First-principles data

At the r2SCAN+rVV10 level, NaOsWO₆ (P2₁/m) shows a net magnetic moment of 0.0 μB per atom.

At the r2SCAN+rVV10 level, TlCuMn₂Te₄ (Imm2) shows a density of 7.04 g/cm³, an energy above competing phases of 101 meV/atom, a cohesive energy of 3.21 eV/atom and a states at Fermi level of 0.32 per eV per atom.

At the DFT-PBE level, Gd2O2Te (I4/mmm) shows a net magnetic moment of 0.0 μB per atom.

According to r2SCANh, M-fergusonite LuNbO₄ has a volume of 12 Å³ per atom.

According to GW (G0W0 from r2SCAN), clinopyroxene ZnSiO₃ (C2/c) has a theoretical band gap of 6.6 eV.

At the DFT-r2SCAN level, Ba₂InReO₆ (Fm3̄m) shows a formation energy of -2.4 eV per atom.

At the DFT-PBE level, MgCO₃ (Pmmn) shows a formation energy of -1.9 eV per atom. Experiment gives MgCO3 (R-3c) a formation enthalpy of -266 kcal/mol, or -2.31 eV/atom (298 K).

At the DFT-PBE level, LuUAl₄ (F4̄3m) shows a volume of 20 Å³ per atom.

At the DFT-HSE06 level, VMnBe4 (F-43m) shows a theoretical band gap of 0.0 eV.

At the r2SCAN+U level, NaFe2O3 (P21/m) shows a largest atomic moment of 3.91 μB, a magnetisation of 0.18 T and a lead of parallel spins over the best other order of -55 meV per magnetic atom.

At the r2SCAN+U level, MgMnF6 (R-3) shows a volume of 12 Å³ per atom.

According to DFT-r2SCAN, Co₂SnSe₃S (Cm) has a net magnetic moment of 0.0 μB per atom.

At the r2SCAN+U level, Mn₂V₄O₁₃ (P1̄) shows a formation energy of -2.2 eV per atom.

At the r2SCAN+rVV10 level, WMoTe4 (P-6m2) shows a density of 8.52 g/cm³ and a cohesive energy of 4.26 eV/atom.

At the DFT-r2SCAN level, Ca₂MgPd₂ (Immm) shows a shear modulus of 26 GPa and a Young's modulus of 68 GPa.

At the DFT-HSE06 level, ReSiO₄ (Cmcm) shows a theoretical least direct gap of 2.10 eV.

According to DFT-r2SCAN, Rb₁₀Cd₂O₇ (R3̄) has a density of 4.03 g/cm³, an energy above competing phases of 92 meV/atom and a cohesive energy of 2.65 eV/atom.

At the r2SCAN+rVV10 level, Li₂CdCl₄ (P2₁/m) shows a volume of 22 Å³ per atom.

According to DFT-HSE06, Tl2PdI5Cl (Pc) has a theoretical least direct gap of 0.90 eV.

According to DFT-HSE06, HgPt₂I₆ (P1̄) has a theoretical least direct gap of 2.11 eV.

According to DFT-r2SCAN, GdIrSn (P6̄2m) has a density of 12.09 g/cm³, a cohesive energy of 5.67 eV/atom and a states at Fermi level of 0.54 per eV per atom.

According to DFT-r2SCAN, KBaTa₂O₆ (P4/mmm) has a shear modulus of 117 GPa and a Young's modulus of 295 GPa.

At the DFT-r2SCAN level, LaNi₄Rh (Cmmm) shows a largest atomic moment of 0.62 μB, a magnetisation of 0.29 T, a size of the spin polarisation at Fermi level of 51 % and a lead of parallel spins over the best other order of 7 meV per magnetic atom.

At the DFT-r2SCAN level, VNiPd2 (P4/mmm) shows a formation energy of -0.2 eV per atom.